{"compound": "Na2CrSnI6", "space_group": "R3, No. 146", "method": "MACE-MPA-0 (machine-learned potential)", "bulk modulus K [GPa]": 18}
{"compound": "Zr2Ni2Ga", "space_group": "Cmmm", "method": "DFT-r2SCAN", "formation energy per atom [eV per atom]": -0.56}
{"compound": "Mn2InGa", "space_group": "P4/mmm, No. 123", "system": "on the lattice of Ti2InGa", "method": "HISS", "minimum optical phonon frequency ω_min at the Γ point (imaginary modes negative) [cm^-1]": 84.42}
{"compound": "Cu3Ni2", "space_group": "C2/m, No. 12", "method": "DFT-PBEsol", "mean density of states in a window of roughly ±0.2 eV centred on EF [states/eV per atom]": 0.817}
{"compound": "YInS2", "space_group": "P6_3/mmc, No. 194", "method": "DFT-r2SCAN", "direction-averaged hole mass mh (harmonic mean) [m_e]": 0.323}
{"compound": "FrLiZnTeSe", "space_group": "C222_1, No. 20", "method": "r2SCAN+SOC", "direction-averaged hole mass mh (harmonic mean) [m_e]": 0.474}
{"compound": "LaTaO4", "space_group": "I41/a", "system": "+3.6% biaxial strain in the (001) plane, other dimensions held", "method": "DFT-r2SCAN", "total energy per atom referenced to zero strain [meV per atom]": 32.40, "average in-plane stress (σxx + σyy)/2 (tensile > 0) [GPa]": 9.157}
{"compound": "Mg2Si3", "space_group": "Pnnm", "method": "PET-OMat-S (machine-learned potential)", "minimum optical phonon frequency ω_min at the Γ point (imaginary modes negative) [cm^-1]": -122.5}
{"compound": "InGaSSe", "space_group": "Cm, No. 8", "method": "r2SCAN-L", "calculated bandgap energy [eV]": 1.47}
{"compound": "RbSbCl3F", "space_group": "P1, No. 1", "method": "DFT-r2SCAN", "static k value": 7.8}
{"compound": "Mg3Zn3S2Te4", "space_group": "P1, No. 1", "method": "PBEsol+U", "me* [m_e]": 0.16}
{"compound": "HfIrSn", "space_group": "F-43m, No. 216", "method": "PET-OMat-S (machine-learned potential)", "average volume per atom [Å³ per atom]": 21.5}
{"compound": "CuAg3Si2Se6", "space_group": "P1, No. 1", "method": "DFT-PBEsol", "remark": "without LO-TO splitting", "highest-frequency Γ mode without LO–TO splitting [cm^-1]": 440}
{"compound": "AgCuIn2Te4", "space_group": "I-4, No. 82", "system": "at 4 GPa", "method": "DFT-HSE06", "minimum optical phonon frequency ω_min at the Γ point (imaginary modes negative) [cm^-1]": 32.07}
{"compound": "LiSc2O3H", "space_group": "Immm, No. 71", "method": "DFT-r2SCAN", "bulk modulus K [GPa]": 170}
{"compound": "Mo2SSe2Te", "space_group": "P3m1, No. 156", "method": "rVV10", "average volume per atom [Å³ per atom]": 21.7}
{"compound": "strontium trisulfide", "space_group": "P-42_1m, No. 113", "method": "DFT-HSE06", "formation energy per atom [eV per atom]": -1.09}
{"compound": "LaZn2HgSi", "space_group": "I4mm, No. 107", "method": "DFT-PBEsol", "formation energy per atom [eV per atom]": -0.45}
{"compound": "TiHfNbIr", "space_group": "F-43m, No. 216", "method": "SevenNet-0 (machine-learned potential)", "bulk modulus K [GPa]": 193}
{"compound": "sodium hexafluorohafnate(IV)", "space_group": "P-62m, No. 189", "method": "r2SCAN+D3(BJ)-ATM", "minimum optical phonon frequency ω_min at the Γ point (imaginary modes negative) [cm^-1]": 68.17, "direction-averaged optical dielectric constant": 2.288, "zero-frequency electronic refractive index (directional average)": 1.513, "ne − no": 0.045}
{"compound": "InAlN2", "space_group": "I-42d, No. 122", "system": "-1.5% uniaxial strain along [001], other dimensions held", "method": "DFT-PBEsol", "total energy per atom referenced to zero strain [meV per atom]": 2.189, "stress along the uniaxial loading direction (positive for tension) [GPa]": -3.337}
{"compound": "HfZrGe2", "space_group": "Pm, No. 6", "method": "DFT (LDA)", "remark": "doubtful: it includes the strain energy of another functional's geometry", "ΔH_mix relative to ZrGe (Cmcm) and HfGe (Cmcm) [meV per atom]": 0.152}
{"compound": "SiGe3S4Se4", "space_group": "P1", "method": "HSE06+D3(BJ)", "calculated bandgap energy [eV]": 2.78}
{"compound": "BaSr4Te5", "space_group": "C2/m, No. 12", "method": "B1WC", "calculated bandgap energy [eV]": 2.35}